We ran r2SCAN+rVV10 on the reaction P-O + HCl → P-Cl + H-O of one molecule with one P-O bond in phosphosilicate glass with one P to eight Si (modelled as Si32P4O74) (at one 1.58 Å bond picked for a low product, with the attacked P bonded to 4 O, and the leaving O to 1 P and 1 Si at an angle of 143° to the bond, in the product) (remark: the glass is a bond-switching model) and found that its internuclear distance r between the attacked phosphorus and the leaving oxygen is 3.55 Å, its d(P–Cl) between the attacked atom and the Cl from the molecule is 2.01 Å, its distance d(Cl–H) between the molecule's Cl and the H being transferred is 4.07 Å and its interatomic distance between the departing O and the migrating H is 0.98 Å.